[r2SCAN+rVV10] Pr2BiTe (space group I41/amd): compression modulus = 59 GPa
[r2SCAN meta-GGA] SrCu4Au8 (space group I4/mmm, tetragonal), (111)-oriented surface: surface energy per unit area = 1.08 J m-2
[HSE06 hybrid DFT] Sr3SnH2 (space group Cmcm, orthorhombic): calculated lowest direct bandgap = 0.57 eV, density = 3.92 g/cc, energy relative to the most stable decomposition products = -1 meV atom⁻¹
[r2SCAN+rVV10] Hf3SiO (space group Cmcm, orthorhombic): compression modulus = 178 GPa